Calculated properties

wurtzite CdTe in No. 186 by the RPA on a second structure type (on r2SCAN's orbitals) => relative energy of the rock-salt form by the RPA 160 meV per atom